crystal; space group; functional; remark; formation energy [eV/atom]; expt.
Cs2RbGa9; #119; PET-OMat-S (machine-learned potential); -; -0.16; -
ordered AlP0.5As0.5; #166; PBE; -; -0.28; -
Cd2HgSeTe2; #156; PET-OMat-S+D3(BJ) (machine-learned potential); -; -0.29; -
SnSi2Ge3N8; Pm; PET-OMat-S (machine-learned potential); -; -0.32; -
Pb2Si; #44; PBE; -; 0.40; -
Zr2SiGe3; Cm; PW91; -; -0.59; -
K3SO2; #143; PBE; -; -1.05; -
ordered In0.5Ga0.5As0.375P0.625; #38; r²SCAN; -; -0.42; -
NaLiH4O2Cl2; Cmcm; PBE; -; -1.35; -
Na2Te; Fm-3m; PBE; doubtful: it includes the strain energy of another functional's geometry; -0.93; formation enthalpy = -349.4 kJ/mol (298 K)
CeZr3O8; #221; PBE; -; -3.38; -
Pt3SiGe; #63; PBE; -; -0.55; -